Calculations on solid Fe(C13H19)2 (C13H19 has SMILES C=C(C)[CH-]C1=CCC2CC1C2(C)C) (crystalline molecular solid of P21 symmetry, 2 formula units per primitive unit cell) with rev-vdW-DF2 yield a mean Fe-C bond length of 2.097 Å, a shortest intermolecular H-H contact of 1.99 Å, a shortest intermolecular C-H contact of 2.68 Å and a shortest intermolecular C-C contact of 3.58 Å.

Calculations on an adsorbed Os monomer on clean α-Al<sub>2</sub>O<sub>3</sub>(0001) with r²SCAN+rVV10 (remark: this method missed its lab check on barriers; the search for paths was incomplete) yield a hopping diffusion barrier in the easiest direction of 0.440 eV.

Calculations on the gas-phase reaction CoCp2 + C6H5OH → Co(OC6H5)Cp + CpH (second reactant: a molecular model of a phenolic hydroxyl; surface modeled: an oxidised carbon mask, or a resist) with PBE0-D3(BJ)//ωB97X-D3(BJ) (remark: not checked against measurements; a ground state's spin is unsure) yield a reaction enthalpy at 298 K of 70.2 kJ/mol.

With dielectric-dependent r²SCAN hybrid on r²SCAN geometries, we obtain for Fe_Ge at the 30° Shockley partial in Ge [No. 227] (Burgers vector 1/6⟨112⟩, line along ⟨110⟩, glide plane (111), core structure: glide set, with its core atoms paired along the line, one defect per 16.1 Å of line) (remark: the same calculation in r2SCAN missed its lab check in Si; an electronic state is unsure) a binding energy to the dislocation (positive if they attract, charge -1) of 0.62 eV.